Calculated properties

Formula & Space group & Theory & Result \\
\hline
Ba2MgNiIn6 & R-3m & r²SCAN & field gradient's asymmetry (Ni) 0.00; quadrupole coupling size (Ni) 4.35 MHz; highest NQR line (Ni) 2.18 MHz; field gradient Vzz (In) -11.0 ×10²¹ V/m²; field gradient's asymmetry (In) 0.35; quadrupole coupling size (In) 205 MHz \\
CdZnSe2 & Cm & r2SCAN+rVV10 & distance to the next valence band 0.01 eV \\